DFT results

- monoclinic Ta$_{2}$Cs$_{3}$As$_{4}$O$_{12}$Cl in C2/m: r²SCAN density 4.87 g/cm³, energy above competing phases 25 meV/atom, cohesive energy 5.03 eV/atom
- wulfenite (MoPbO$_{4}$) in I4$_{1}$/a: r2SCAN+rVV10 density 6.90 g/cm³, energy above competing phases -95 meV/atom, cohesive energy 5.39 eV/atom; vs observed: density = 6950 kg/m³, or 6.95 g/cm³ (scheelite, 298 K)
- orthorhombic Au$_{6}$Ti$_{2}$Hf in Immm: r²SCAN density 15.42 g/cm³, energy above competing phases -6 meV/atom, cohesive energy 4.56 eV/atom, states at Fermi level 0.25 per eV per atom
- triclinic Mo$_{3}$InCuI$_{8}$ in P-1: r2SCAN+rVV10 density 5.75 g/cm³, energy above competing phases 83 meV/atom, cohesive energy 3.16 eV/atom